{"compound": "SiGe", "space_group": "No. 40", "system": "uniaxial ε_[010] = +2%, ε⊥ = 0", "method": "Tersoff (force field)", "lowest zone-center optical phonon frequency (negative if imaginary) [cm-1]": 125.1}
{"compound": "Au5Pt3", "space_group": "No. 99", "method": "DFT-r2SCAN", "electronic density of states near the Fermi level (within about 0.2 eV) [states/eV per atom]": 0.609}
{"compound": "GeSi3", "space_group": "No. 156", "system": "under biaxial strain of +2% in the (10-10) plane", "method": "GW (G₀W₀@PBE)", "theoretical smallest direct gap [eV]": 1.087}
{"compound": "AlCu", "space_group": "No. 227", "method": "DFT-PBEsol", "electronic density of states near the Fermi level (within about 0.2 eV) [states/eV per atom]": 0.411, "mean carrier speed at the Fermi energy [10⁵ m/s]": 8.331}
{"compound": "Cu2Ni3Co2", "space_group": "No. 8", "system": "+1.6% [001] uniaxial strain", "method": "DFT-r2SCAN", "electronic density of states near the Fermi level (within about 0.2 eV) [states/eV per atom]": 0.902, "spin polarisation in the vicinity of the Fermi level [%]": -67.77, "maximum spin magnetic moment on a single atom [Bohr magnetons]": 1.982}
{"compound": "NbTiSr2O6", "space_group": "No. 123", "method": "DFT-PBEsol", "volume per atom [Å^3/atom]": 12}
{"compound": "In2GaTe2Se", "space_group": "Immm", "method": "DFT-r2SCAN", "E_f [eV atom⁻¹]": -0.4}
{"compound": "Nb2Ru2ZrN5", "space_group": "No. 44", "method": "MACE-MPA-0 (machine-learned potential)", "volume per atom [Å^3/atom]": 11}
{"compound": "Hg3Cd3SeTe5", "space_group": "No. 8", "system": "uniaxial ε_[100] = +2%, ε⊥ = 0", "method": "DFT-PBEsol", "mean nearest-neighbor separation [Å]": 2.777, "shortest Cd–X distance (X in the first shell) [Å]": 2.804, "maximum distance from Cd to its first-shell neighbors [Å]": 2.855}
{"compound": "BiInCo2", "space_group": "No. 4", "system": "under an applied pressure of 4 GPa", "method": "DFT-PBE", "remark": "doubtful", "electronic density of states near the Fermi level (within about 0.2 eV) [states/eV per atom]": 0.673}
{"compound": "Pd3Pt2Fe3", "space_group": "No. 115", "method": "DFT-PBE", "theoretical Eg [eV]": 0.0}
{"compound": "CoVSi", "space_group": "No. 216", "system": "under biaxial strain of +1% in the (001) plane", "method": "PET-OMat-S (machine-learned potential)", "E_strained − E_unstrained [meV/atom]": 2.658, "direction-averaged in-plane stress σip (positive for tension) [GPa]": 3.242}